rev-vdW-DF2 gives H2_ad on the RhAl(110) facet terminated by both Al and Rh and already bearing H adatoms at an areal density of 13.8 nm⁻² (periodic surface cell of 1.01 square nanometres) (remark: a rough estimate, and no saddle) an energy required to push the molecule through the adsorbed layer, relative to the gas of 0.20 eV.
optB88-vdW//rev-vdW-DF2 gives SiH3N(CH3)2 on Si-terminated C54 TiSi2(111) with preadsorbed CH3 (8.8 nm⁻²) (periodic surface cell of 1.36 square nanometres) (remark: may include a further rebuilding of the surface; a rough estimate, and no saddle) an energy required to push the molecule through the adsorbed layer, relative to the gas of 1.04 eV.
RPBE//rev-vdW-DF2 gives Ir(Me-amd)(CO)2 adsorbed on Ir(111) precovered with 6.2 CH3 per nm² (1.61 nm² cell, Me-amd: N,N'-dimethylacetamidinate) (remark: a rough estimate, and no saddle) an energy required to push the molecule through the adsorbed layer, relative to the gas of 3.01 eV.